Formula, Symmetry, Method, Density of states within about 0.4 eV of the Fermi energy [states/eV per atom]
Zr6Ti4CuAg, "I4/mmm, tetragonal", SCAN+rVV10, 1.086